First-principles data

crystal & space group & system & theory & electron affinity [eV] \\
\hline
monoclinic RhTeBr & No. 12 & freestanding sheet, layer count 2 & r²SCAN+D3(BJ)-ATM & 4.43 \\